Formula  Symmetry  System  Functional  Remark  Result
B2 rhodium aluminide  -  Co(Rh) center, 1/16 substitution  r²SCAN  -  lattice constant a 2.970 Å; mean distance from the doped site to its 8 nearest neighbours 2.535 Å; change in volume per atom -0.800 %
Mg2ZnO3  Cmc21  (100) surface, 9.8 Å film  TASK  -  electron affinity 0.88 eV
In4GaAlSb6  P3m1  neutral Sb vacancy (site 4 of 6), 36-atom cell, from the pure elements  AM05  doubtful: it includes the strain energy of another functional's geometry  formation energy 2.53 eV
magnesium copper germanide (Mg₄Cu₃Ge)  C2/m, monoclinic  -  PBEsol  -  volume 15.9 Å³ per atom
Cu₂HgGeSe₂Te₂  Fmm2, orthorhombic  -  SevenNet-l3i5 (machine-learned potential)  -  shear modulus (Hill average) 16.38 GPa; Young's modulus (Hill average) 44.34 GPa; Poisson's ratio (Hill average) 0.353; longitudinal speed of sound in a polycrystal 3.382 km/s; transverse speed of sound in a polycrystal 1.610 km/s; elastic Debye temperature 180.3 K
Y₃PdIn₂Al₃ intermetallic  P-62m, hexagonal  (10-10) slab, slab thickness = 12.3 Å  PBEsol  -  surface energy 1.29 J/m²
simple cubic polonium(311) surface  -  slab thickness = 6.0 Å  HSE06  doubtful: it includes the strain energy of another functional's geometry  surface energy 0.17 J/m²
Ge2C  I41/amd  neutral Ge interstitial, 30-atom cell, C-rich  r²SCAN-L  doubtful: it includes the strain energy of another functional's geometry  formation energy 2.14 eV
Ca5Sb3  P63/mcm  Bi substituting for Sb, 1 in 12  r²SCAN+SOC  doubtful: it includes the strain energy of another functional's geometry  substitution energy 0.49 eV
BaCu4P2  R-3m  Zn substituting for Cu (6-fold site), 1 in 16  r²SCAN+SOC  -  density of states within about 0.4 eV of the Fermi level 0.227 states/eV per atom
Sc₃Rh₂Al intermetallic  P4/mmm, tetragonal  (101) slab, slab thickness = 12.3 Å  HISS+SOC  doubtful: it includes the strain energy of another functional's geometry  surface energy 2.00 J/m²
strontium gold phosphide (SrAuP)  P-6m2, hexagonal  -  PBEsol  -  density of states within about 0.2 eV of the Fermi level 0.286 states/eV per atom; mean Fermi velocity 4.100 10⁵ m/s; shear modulus (Hill average) 37.92 GPa; Young's modulus (Hill average) 97.03 GPa; elastic constant C11 153.5 GPa; elastic constant C12 71.95 GPa